compound; case; method; Bader charge of N (ground state) [e]; Bader charge of N (with the core hole, counting its charge) [e]; range of the initial-state N 1s shifts over the like atoms (highest less lowest) [eV]
β-Si3N4(0001) with 6.0 Cl and 6.0 NH per nm²; "surface N atom (bonded to 3 Si; 3.2 Å below the surface's top heavy atom; one of 12 alike)"; r2SCAN on r2SCAN+rVV10 geometries; -2.31; -1.72; 0.25